melt-quenched amorphous iron-nickel-phosphorus (73 at.% Fe, 14 at.% Ni and 13 at.% P) by r2SCAN (remark: a learned potential made the glass) → volumetric mass density 7.46 g/cc
glassy (Al0.65La0.35)2O3 by r2SCAN+rVV10 (remark: a learned potential made the glass) → volumetric mass density 4.61 g/cc
glassy silicon-antimony-tellurium-selenium (10 at.% Si, 14 at.% Sb, 61 at.% Te and 15 at.% Se) by r2SCAN+rVV10 (remark: a learned potential made the glass) → mass per unit volume 5.248 g/cc, Young's modulus 17.651 GPa, ⟨CN⟩ 2.477, mean bond length ⟨d⟩ 2.700 Å, energy of formation from the elements -0.030 eV/atom
glassy Ta-doped SiO2 (23 cation % Ta) by a learned potential → density (d) 3.326 g/cc, atomic number density ρ0 64.276 atoms/nm³, mean cationic coordination number 4.257